DFT results

compound & symmetry & case & functional & result \\
\hline
beta-tantalum oxynitride & - & N self-interstitial (N_i) & the study of a defect (r²SCAN, against HSE06's band edges) & ΔEf of the defect at midgap under optimal growth conditions for its formation 5.11 eV; interstitial E_f at EF = Eg/2 (elemental chemical potential) 4.08 eV \\
Sr2Hf3O8 & C2/m & interstitial Ca atom (Ca_i) & the study of a defect (r²SCAN, against HSE06's band edges, with one trapped carrier's self-interaction removed) & ΔEf of the defect at midgap under optimal growth conditions for its formation -0.65 eV; interstitial E_f at EF = Eg/2 (elemental chemical potential) -1.84 eV \\
ordered Mg0.125Cd0.875O & P3m1 & Cd vacancy (V_Cd) & the study of a defect (r²SCAN, against HSE06's band edges) & ΔEf of the defect at midgap under optimal growth conditions for its formation 4.19 eV \\
Sr4Bi2O & I4mm & Y-on-Sr substitution (Y_Sr) & the study of a defect (r²SCAN+rVV10, against HSE06's band edges) & ΔEf of the defect at midgap under optimal growth conditions for its formation -0.02 eV; E_form (lowest-energy defect site, midgap EF, growth conditions favouring the defect) -0.02 eV \\
Ba5Ge2N6 & C2/c & As-on-Ge substitution (As_Ge) & the study of a defect (r²SCAN, against HSE06's band edges) & ΔEf of the defect at midgap under optimal growth conditions for its formation 1.49 eV; E_form (lowest-energy defect site, midgap EF, growth conditions favouring the defect) 1.49 eV \\
As16S17 & P1 & Ge-on-As substitution (Ge_As) & the study of a defect (r²SCAN+rVV10, against HSE06's band edges) & ΔEf of the defect at midgap under optimal growth conditions for its formation 0.68 eV \\
In4GeS4 & Pa-3 & interstitial O atom (O_i) & the study of a defect (r²SCAN, against HSE06's band edges) & ΔEf of the defect at midgap under optimal growth conditions for its formation 0.95 eV; interstitial E_f at EF = Eg/2 (elemental chemical potential) -1.80 eV \\
CaLu2O4 & Pnma & interstitial Zn atom (Zn_i) & the study of a defect (r²SCAN, against HSE06's band edges) & ΔEf of the defect at midgap under optimal growth conditions for its formation 3.13 eV; interstitial E_f at EF = Eg/2 (elemental chemical potential) 3.13 eV \\
pre-perovskite PbTiO3 & I4/m & Co on Ti's site & the study of a defect (r²SCAN, against HSE06's band edges) & ΔEf of the defect at midgap under optimal growth conditions for its formation 0.68 eV \\
Cs2Se2 & Pbam & interstitial H atom (H_i) & the study of a defect (r²SCAN+rVV10, against HSE06's band edges, with one trapped carrier's self-interaction removed) & ΔEf of the defect at midgap under optimal growth conditions for its formation 0.61 eV \\
Lu2O2(O2) & C2/m & interstitial P atom (P_i) & the study of a defect (r²SCAN, against HSE06's band edges) & ΔEf of the defect at midgap under optimal growth conditions for its formation 8.37 eV; interstitial E_f at EF = Eg/2 (elemental chemical potential) -1.55 eV \\
chalcopyrite ZnGeSb2 & I-42d & interstitial Cu atom (Cu_i) & the study of a defect (r²SCAN, against HSE06's band edges) & ΔEf of the defect at midgap under optimal growth conditions for its formation 1.34 eV; interstitial E_f at EF = Eg/2 (elemental chemical potential) 1.34 eV \\
Cu2ZnSiTe2Se2 & C2 & Fe-on-Si substitution (Fe_Si) & the study of a defect (r²SCAN, against HSE06's band edges) & ΔEf of the defect at midgap under optimal growth conditions for its formation 0.27 eV \\
GaAl3P4 & P-43m & Be on Al's site & the study of a defect (r²SCAN, against HSE06's band edges) & ΔEf of the defect at midgap under optimal growth conditions for its formation 0.34 eV \\
Bi12GeO20 & I23 & interstitial Ni atom (Ni_i) & the study of a defect (r²SCAN, against HSE06's band edges) & ΔEf of the defect at midgap under optimal growth conditions for its formation 1.31 eV; Ni_i formation energy (EF at midgap, elemental Ni reference) 1.15 eV \\
ZnIn2GeN4 & I-42m & Mg-on-In substitution (Mg_In) & the study of a defect (r²SCAN, against HSE06's band edges) & ΔEf of the defect at midgap under optimal growth conditions for its formation 1.24 eV \\
Zn3BeS4 & R3m & Li-on-Zn substitution (Li_Zn) & the study of a defect (r²SCAN, against HSE06's band edges, with one trapped carrier's self-interaction removed) & ΔEf of the defect at midgap under optimal growth conditions for its formation -0.38 eV \\
Lu2Mo4O15 & P21/c & interstitial Al atom (Al_i) & the study of a defect (r²SCAN, against HSE06's band edges) & ΔEf of the defect at midgap under optimal growth conditions for its formation 1.53 eV; interstitial E_f at EF = Eg/2 (elemental chemical potential) -4.56 eV \\
TiSnSe3 & Pnma & Ga-on-Ti substitution (Ga_Ti) & the study of a defect (r²SCAN, against HSE06's band edges) & ΔEf of the defect at midgap under optimal growth conditions for its formation 0.63 eV \\
CuZn2GaTe4 & I-42m & Co-on-Ga substitution (Co_Ga) & the study of a defect (r²SCAN, against HSE06's band edges) & ΔEf of the defect at midgap under optimal growth conditions for its formation 0.10 eV \\
lead(II) bromide & P-3m1 & interstitial H atom (H_i) & the study of a defect (r²SCAN+rVV10, against HSE06's band edges) & ΔEf of the defect at midgap under optimal growth conditions for its formation 1.62 eV \\
BiIn3S4 & Cc & interstitial Al & the study of a defect (r²SCAN+rVV10, against HSE06's band edges) & ΔEf of the defect at midgap under optimal growth conditions for its formation 0.29 eV; interstitial E_f at EF = Eg/2 (elemental chemical potential) -1.30 eV \\
ordered Mg0.125Zn0.875O & P3m1 & Cu-on-Zn substitution (Cu_Zn) & the study of a defect (r²SCAN, against HSE06's band edges) & ΔEf of the defect at midgap under optimal growth conditions for its formation 0.86 eV \\
silicon diselenide & P21/c & Bi-on-Se substitution (Bi_Se) & the study of a defect (r²SCAN+rVV10, against HSE06's band edges) & ΔEf of the defect at midgap under optimal growth conditions for its formation 1.40 eV \\